Compound & Symmetry & Theory & Remark & Result \\
\hline
AgBaHfNaS4 & #112 & GGA-PBEsol & - & hole effective mass (harmonic mean over directions) 0.791 m₀; total energy with respect to the I-4-ordered phase 8.085 meV per atom \\
Ba2Cl2OS & #5 & r2SCAN+D3(BJ) & doubtful & hole effective mass (harmonic mean over directions) 2.863 m₀ \\